With hybrid DFT (HSE06), we obtain for Ge on Si's site next to Zn on Si's site in diamond cubic Si [Fd-3m] (charge -1, spin 1/2, about Cs symmetry, nucleus: Si with 4 Si at 2.35 to 2.36 Å, 3.81 Å from the atom with the most spin) (remark: sensitive to the k-mesh) a spin-up minus spin-down electron count in the atom's Voronoi cell of 0.032 electrons, a s-orbital spin population in the atom's PAW sphere of 0.002 electrons, a local p-channel spin population (PAW-sphere projection) of 0.013 electrons and an integrated d spin density inside the atomic PAW sphere of 0.001 electrons.